formula; space group; case; method; remark; result
wurtzite AlN; -; Mg incorporated on the Al sublattice (MgAl), charge 0, spin 1/2, about C3v symmetry, nucleus: N with 4 Al at 1.89 to 1.90 Å, 2.9 Å from the atom with the most spin, mean of 3 alike; DD-PBE0 on HSE06 geometries; -; "isotropic part of the nitrogen-14 hyperfine tensor 2.56 MHz; ¹⁴N anisotropic hyperfine constant b (A∥ = a + 2b) 3.09 MHz; ¹⁴N nuclear quadrupole coupling constant 0.36 MHz; net spin within the atom's Voronoi cell 0.054 electrons"
N2OSi2; Cmc21; vacancy–H defect pair (V_O–H_i), charge -2, spin 1/2, about C1 symmetry, nucleus: N with 3 Si at 1.70 to 1.83 Å, 3.46 Å from the atom with the most spin; HSE06; -; "isotropic part of the nitrogen-14 hyperfine tensor 41.3 MHz; ¹⁴N anisotropic hyperfine constant b (A∥ = a + 2b) 1.77 MHz; ¹⁴N nuclear quadrupole coupling constant -2.13 MHz; EFG asymmetry parameter η 0.23; net spin within the atom's Voronoi cell 0.055 electrons; integrated s spin density inside the atomic PAW sphere 0.013 electrons"
beta-N4Si3; -; Fe incorporated on the Si sublattice (FeSi), charge -2, spin 2, about Cs symmetry, nucleus: N with 2 Si at 1.66 Å and 1 Fe at 1.97 Å, 1.97 Å from the atom with the most spin; DD-PBE0 on HSE06 geometries; -; "isotropic part of the nitrogen-14 hyperfine tensor 3.04 MHz; ¹⁴N anisotropic hyperfine constant b (A∥ = a + 2b) 0.54 MHz; net spin within the atom's Voronoi cell 0.067 electrons"
wurtzite GaN; -; Si–vacancy defect pair (SiGa–VGa), charge +1, spin 3/2, about C1 symmetry, nucleus: N with 3 Ga at 1.92 to 1.94 Å, 3.6 Å from the atom with the most spin, mean of 2 alike; HSE06; "a state with opposed spins is lower; the ground state is unsure"; "isotropic part of the nitrogen-14 hyperfine tensor 11.7 MHz; ¹⁴N anisotropic hyperfine constant b (A∥ = a + 2b) 13.0 MHz; ¹⁴N nuclear quadrupole coupling constant 4.32 MHz; EFG asymmetry parameter η 0.02; net spin within the atom's Voronoi cell 0.864 electrons; integrated s spin density inside the atomic PAW sphere 0.023 electrons"
wurtzite ZnO; P63mc; N on O's site next to a vacancy of Zn, charge 0, spin 1/2, about C1 symmetry, nucleus: N with 1 O at 1.37 Å and 2 Zn at 1.99 Å, part of the defect and with the most spin; r²SCAN on HSE06 geometries; "this charge is never the stable one; in a test radical the isotropic part was over 25% off the all-electron value"; "isotropic part of the nitrogen-14 hyperfine tensor 63.6 MHz; ¹⁴N anisotropic hyperfine constant b (A∥ = a + 2b) 36.3 MHz"
HfO4Si; I41/amd; N–vacancy defect pair (NO–VO), charge +2, spin 1/2, about Cs symmetry, nucleus: N with 1 Si at 1.77 Å and 2 Hf at 2.20 to 2.26 Å, part of the defect and with the most spin; DD-PBE0 on HSE06 geometries; -; "isotropic part of the nitrogen-14 hyperfine tensor 26.4 MHz; ¹⁴N anisotropic hyperfine constant b (A∥ = a + 2b) 39.6 MHz; ¹⁴N nuclear quadrupole coupling constant 5.31 MHz; net spin within the atom's Voronoi cell 0.874 electrons"